First-principles data

SevenNet-l3i5 (machine-learned potential) run on HfZr2N3(001) slab in Immm, no. 71, 4.9 Å thin film finished: surface energy per unit area = 2.31 J/m^2